Computed values

compound & system & theory & remark & result \\
\hline
Ba(110) on LaAlO3(10−10) (rhombohedral perovskite structure) & - & r2SCAN+rVV10 & - & interfacial distance 1.53 Å \\
C2/m Ca3V2O8(100) on Cmc21 Mg2PN3(100) & - & r2SCAN+rVV10 with HSE06 band edges & - & valence band lineup (Ca3V2O8 measured from Mg2PN3) -2.28 eV; conduction band lineup (Ca3V2O8 measured from Mg2PN3) -2.43 eV \\
trigonal Mg3Nb6O11(01-12) with a cubic TaC(100) overlayer & - & r2SCAN+rVV10 & - & shortest interatomic distance across the interface 2.04 Å; interface dipole potential step ΔV 0.52 eV \\
amorphous BaSiO3 on GaN & - & r2SCAN with hybrid band edges & a learned potential made the glass & hole tunneling barrier 1.332 eV \\
interface between Pb and CdZnTe2(110) & - & r2SCAN with HSE06 band edges & this method failed a lab check: a barrier's change between two contacts on one III–V crystal; this method failed a lab check: a barrier's change between two nitrides or other such compounds on Si or Ge & Schottky barrier height for electrons 0.57 eV; Schottky barrier height for holes 0.91 eV \\
P4/mmm FePt(100) on Cm InGa3N4(010) [wurtzite (11-20)] & - & r2SCAN+rVV10 with HSE06 band edges & this method failed a lab check: a barrier's change between two metals on one substrate & Schottky barrier height for electrons 0.60 eV; Schottky barrier height for holes 1.59 eV \\
H as an interstitial at the interface of PtSi(110) on Si0.5Ge0.5(111) & 1.25×10¹⁴ per cm² & r2SCAN & another sort of site lies lower; the Fermi level reaches a band edge; an idealized interface; this method failed its lab check & change in n-type Schottky barrier height (doped − undoped) 0.00 eV \\
MgS0.1875Se0.75Te0.0625/Cd0.5Zn0.5Se heterojunction (substrate: InP(001)) & - & HSE06 + SOC & - & conduction band lineup (Cd0.5Zn0.5Se measured from MgS0.1875Se0.75Te0.0625) -0.911 eV; valence band lineup (MgS0.1875Se0.75Te0.0625 measured from Cd0.5Zn0.5Se) -0.594 eV; calculated E_g(MgS0.1875Se0.75Te0.0625) 3.256 eV; calculated E_g(Cd0.5Zn0.5Se) 1.751 eV \\
anti-Ruddlesden-Popper Ca4P2O(001)/cubic RuSi(100) junction & - & r2SCAN+rVV10 with HSE06 band edges & - & valence band lineup (Ca4P2O measured from RuSi) -0.97 eV; conduction band lineup (Ca4P2O measured from RuSi) 0.37 eV \\
Tl(0001)/M′-fergusonite-structured YTaO4(−111) & - & r2SCAN+rVV10 with HSE06 band edges & - & Schottky barrier height for electrons 1.25 eV \\
Fm-3m Co2MnAl(100) on I4/mmm Ba2ZrO4(001) & - & r2SCAN+rVV10 & - & shortest interatomic distance across the interface 1.93 Å; interface dipole potential step ΔV 3.19 eV \\
monoclinic Al2O3(100)/zinc-blende ZnTe(110) junction & - & r2SCAN+rVV10 with HSE06 band edges & - & valence band lineup (Al2O3 measured from ZnTe) -2.52 eV; conduction band lineup (Al2O3 measured from ZnTe) 2.08 eV \\